Calculated properties

Crystal; Symmetry; System; expt.; Theory; Remark; Result
Li2CuIn2; R-3m; (01-15) surface; -; r2SCAN; -; specific surface energy 0.65 J m⁻²
Sm3ErO6; No. 206; -; -; r2SCAN; -; r2SCAN electronic dielectric constant 3.88
Ac2InTe; No. 63; -; -; r2SCAN+rVV10; -; enthalpy of formation -1.21 eV per atom
calcite calcium carbonate(10-17) surface; -; -; CaCO3 (R-3c): surface energy = 0.23 J/m² (single crystal, 298 K); r2SCAN; perhaps lowered by a distortion; specific surface energy 0.60 J m⁻²
ScTaN2; No. 194; -; -; r2SCAN; -; "elongation of the equilibrium morphology 1.2; Wulff shape flatness 1; relative area of the most exposed facet family in the Wulff construction 37 %; mean specific surface energy of the Wulff polyhedron 2.567 J m⁻²; E_f of a 5 nm nanoparticle -1.650 eV per atom; ECS sphericity 0.95"
Y3In; No. 194; -; -; PBEsol; -; net magnetic moment μ 0.00 Bohr magnetons per atom
AlSbI6(100) surface; No. 12; -; -; r2SCAN+rVV10; -; specific surface energy 0.13 J m⁻²
YZr3N4; No. 12; -; -; r2SCAN; -; average volume per atom 12.6 A^3/atom
Ni3Si2; No. 63; compare: mixture; -; PBEsol against the same mixture relaxed again; -; formation energy with respect to competing phases (PBEsol) 3 meV/atom
Sc17Ru9Hg9; No. 99; -; -; MS2; -; average volume per atom 18.9 A^3/atom
Zn2GeSe4; No. 82; neutral vacancy on the Se sublattice (V_{Se}), Se-rich; -; HSE06; -; E_form 2.06 eV
Bi3AsSe3; No. 11; -; -; r2SCAN; -; average volume per atom 30.9 A^3/atom